Computed values

Within DFT (r2SCAN), cubic CuLi2Sb (space group #216) is found to have a calculated E_g of 0.82 eV.
Within SevenNet-l3i5 (machine-learned potential), trigonal ordered MgMnSe0.5Te1.5 (space group #156) (remark: not the ground state; without LO-TO splitting) is found to have a highest-frequency Γ mode without LO–TO splitting of 229 cm-1.